First-principles data

Task: estimate the r2SCAN+rVV10 result for scandium indium sulfide (ScInS<sub>2</sub>) [#194] (under biaxial strain of -3% in the (0001) plane).
Answer: V/N 21.2 A^3/atom